First-principles data

DFT-HSE06 run on SiAs, neutral antisite As on the Si sublattice (site 2 of 3) in a sheet, 36-atom supercell finished: workfunction = 4.19 eV
optB86b-vdW run on WPt4 (space group I4/m), (110)-oriented surface, thickness t = 13.2 Å finished: workfunction = 5.26 eV
DFT-PBEsol run on CoB (space group I41/amd), (110)-oriented surface, thickness t = 5.2 Å finished: workfunction = 5.39 eV
DFT-PBEsol run on Ir5Co (space group P-62m), (10-10) surface, 4.0 Å film (remark: not the ground state) finished: workfunction = 5.25 eV
DFT-r2SCAN run on Ni4Au3 (space group I4/mmm), (001)-oriented surface, thickness t = 12.1 Å finished: workfunction = 4.96 eV
DFT-PBEsol run on Hf2Ti2VSe10, As substituting for Se (next to 1 Hf and 2 Ti) in a sheet, 10% As (remark: doubtful) finished: workfunction = 5.31 eV
DFT-r2SCAN run on YCo2AlC (space group Cmcm), (100)-oriented surface, thickness t = 7.6 Å finished: workfunction = 4.19 eV
DFT-HSE06 run on CoNi3Cu2 (space group Pmn21), (100) surface, 6.2 Å film (remark: doubtful) finished: workfunction = 4.27 eV
r²SCAN+SOC run on Mg5Pt3 (space group I4/mcm), (101)-oriented surface, thickness t = 11.7 Å finished: workfunction = 3.69 eV
HSE12 run on In3Se2 (space group R-3m), (10-11)-oriented surface, thickness t = 10.5 Å finished: workfunction = 4.35 eV
DFT-HSE06 run on PtZn3 (space group I4/mmm), (100)-oriented surface, thickness t = 9.3 Å (remark: doubtful) finished: workfunction = 4.40 eV
DFT-r2SCAN run on LiTaIrAl (space group F-43m), (110)-oriented surface, thickness t = 10.8 Å finished: workfunction = 3.73 eV
DFT-HSE06 run on CoIn6Bi2 (space group P-62m), (10-10)-oriented surface, thickness t = 20.7 Å finished: workfunction = 4.26 eV
DFT-PBEsol run on Fe5Co3 (space group I4/mmm), (100) surface, 9.9 Å film finished: workfunction = 4.97 eV
DFT-PBEsol run on Ti2Sn (space group Pnma), (001) surface, 17.1 Å film finished: workfunction = 3.46 eV
DFT-PBEsol run on AgCuSb (space group I4/mmm), (100)-oriented surface, thickness t = 6.3 Å finished: workfunction = 4.42 eV
DFT-HSE06 run on Co2AgSn4 (space group R-3m), (0001)-oriented surface, thickness t = 9.0 Å finished: workfunction = 4.21 eV
HSE12s run on Ni3Fe (space group P4/mmm), (110) surface, 5.2 Å film (remark: doubtful) finished: workfunction = 4.20 eV
DFT-PBEsol run on Zr3InC (space group C2/m), (100)-oriented surface, thickness t = 9.7 Å finished: workfunction = 3.76 eV
DFT-HSE06 run on Ti2InN, (11-20) film, roughly 9 angstroms thick, using the ordered phase's crystallographic axes, outermost indium atoms replaced by gallium finished: workfunction = 3.43 eV
DFT-PBEsol run on NbCoAl (space group Pnma), (100)-oriented surface, thickness t = 6.0 Å finished: workfunction = 4.47 eV
DFT-HSE06 run on Ca3MnGa3Ge2, (10-10) film, roughly 12 angstroms thick, using the ordered phase's crystallographic axes, outermost calcium atoms replaced by strontium finished: workfunction = 2.39 eV
HSE12s run on SrCa2Zn2Si2 (space group R-3m), (11-20) surface, 10.4 Å film finished: workfunction = 3.29 eV
r²SCAN+SOC run on Ge2SbSe3 (space group P21/m), sheet, 2L finished: workfunction = 5.13 eV